formula & theory & remark & exchange rate per path with a surface atom at 25 °C [s⁻¹] & exchange rate per path with a surface atom at 100 °C [s⁻¹] & exchange rate per path with a surface atom at 250 °C [s⁻¹] & exchange rate per path with a surface atom at 400 °C [s⁻¹] \\
\hline
one Ag adatom on the Cu(110) surface biaxially compressed by 3% & transition-state theory on r2SCAN+rVV10 & not checked against measurements; the prefactor is assumed, and may be tenfold off & 7.6e+06 & 9.1e+07 & 1.5e+09 & 7.3e+09 \\
a single Mo adatom on Al(111) with Mn in a quarter of its top layer & transition-state theory on PBEsol & not checked against measurements; the adatom is metastable, as it's lower once it enters or rearranges the surface; the adatom is partly embedded, or the surface buckles under it; the added element's arrangement is assumed; the prefactor is assumed, and may be tenfold off & 1.2e+08 & 1.4e+09 & 2.3e+10 & 1.2e+11 \\
platinum adatom on ruthenium (10-10) & transition-state theory on PBEsol & the same calculation in r2SCAN+rVV10 missed its lab check on barriers; the prefactor is assumed, and may be tenfold off & 1.8e-22 & 1.7e-15 & 1.4e-07 & 0.0036 \\